BaSrZrTiO6 (F-43m) by PBEsol (remark: doubtful: the cell and its end members may not have kept one structure) => energy relative to the composition-weighted average of Ba2ZrTiO6 and Sr2ZrTiO6 in their Fm-3m forms 4.475 meV/atom